Calculated properties

H/Si(111) at a coverage of one H on every top-layer Si atom, etch step (*Si)3SiBr + HF(g) → (*Si)2SiBrF + *SiH (HF breaking the Si-Si back bond), 1.15 nm² cell by r²SCAN+rVV10 (remark: other bonds change too) → Δμz per cell (surface with adsorbed products − initial surface, z pointing out of the surface) -0.09 e Å